Calculated properties

## RhNiCu3Al5 in P4mm, No. 99, under biaxial strain of +2% in the (100) plane
r2SCAN+SOC results
density of states N(E) averaged over approximately EF ± 0.2 eV: 0.290 states/eV per atom

## SrRhIrGe2 in I-4m2, No. 119
r2SCAN results
density of states N(E) averaged over approximately EF ± 0.2 eV: 0.245 states/eV per atom

## Ca2MgAg4Ga3 in P-4m2
rMS-RPBEl results
density of states N(E) averaged over approximately EF ± 0.2 eV: 0.448 states/eV per atom

## Zr2SiGe in Fm-3m, at 12 GPa
optB88-vdW results
density of states N(E) averaged over approximately EF ± 0.2 eV: 1.337 states/eV per atom
average vF: 3.484 10⁵ m/s

## Ta3MnIr4 in Cmmm
r2SCAN results
density of states N(E) averaged over approximately EF ± 0.2 eV: 0.512 states/eV per atom
spin polarisation of the electronic states near the Fermi level: -6.81 %
maximum atom-resolved spin moment: 2.875 μ_B

## VCrPt6 in P4/mmm, No. 123, under biaxial strain of +0.75% in the (001) plane
BEEF-vdW results
density of states N(E) averaged over approximately EF ± 0.2 eV: 1.043 states/eV per atom
spin polarisation of the electronic states near the Fermi level: 50.65 %
maximum atom-resolved spin moment: 3.205 μ_B
strain energy Es: 1.390 meV/atom
avg. in-plane stress (+ = tension): 2.026 GPa

## VMnIrRh in Pmmm, No. 47, under biaxial strain of +1.5% in the (001) plane
r2SCAN results
remark: doubtful
density of states N(E) averaged over approximately EF ± 0.2 eV: 0.961 states/eV per atom
average vF: 3.494 10⁵ m/s
spin polarisation of the electronic states near the Fermi level: -24.99 %
maximum atom-resolved spin moment: 3.466 μ_B
mL (most magnetic element): 0.026 μ_B
strain energy Es: 5.955 meV/atom

## Pt2Co5Ni3 in P3m1, No. 156, under an applied pressure of 20 GPa
r2SCAN results
density of states N(E) averaged over approximately EF ± 0.2 eV: 0.872 states/eV per atom
spin polarisation of the electronic states near the Fermi level: -69.34 %
maximum atom-resolved spin moment: 1.981 μ_B

## Tl4SSe in C2/m, No. 12
r2SCAN+rVV10 results
density of states N(E) averaged over approximately EF ± 0.2 eV: 0.061 states/eV per atom

## Hf2MoSiC4 in P3m1, No. 156
PBEsol+SOC results
density of states N(E) averaged over approximately EF ± 0.2 eV: 0.367 states/eV per atom

## ZnPbTi4N2 in P-6m2, No. 187, under biaxial strain of +1.6% in the (0001) plane
r2SCAN-L results
density of states N(E) averaged over approximately EF ± 0.2 eV: 0.609 states/eV per atom

## HfWN in P4/nmm, No. 129
BEEF-vdW results
density of states N(E) averaged over approximately EF ± 0.2 eV: 0.443 states/eV per atom
arithmetic mean of the Voigt and Reuss shear moduli: 148.9 GPa
Young's modulus E in the Hill approximation: 377.1 GPa
elastic modulus C11: 471.8 GPa
elastic modulus C12: 162.6 GPa
elastic modulus C13: 171.3 GPa